DFT results

When CuMoF6 [R-3] is calculated with PBEsol, the volume is 13.0 Å³/atom.
When In4Ga2N3As3 [P-4m2] is calculated with r2SCAN, the volume is 19.7 Å³/atom.